DFT results

[PBE0-D3(BJ)//ωB97X-D3(BJ)] gas-phase reaction e + HOCO → C(OH) + O⁺ + 2e, parent molecule: hydroxyformyl radical (remark: not checked against measurements): minimum energy thermochemically required for the reaction at 0 K = 20.50 eV